Computed values

DFT-PBE gives rock-salt PbSe (space group Fm-3m) a unit-cell edge length a of 6.214 Å. When it is measured, a = 6.117 Å (NaCl type, 300 K).

PET-MAD-S 1.6 (machine-learned potential) gives K4PtPd (space group R-3m) a mean atomic volume of 36.6 Å^3/atom.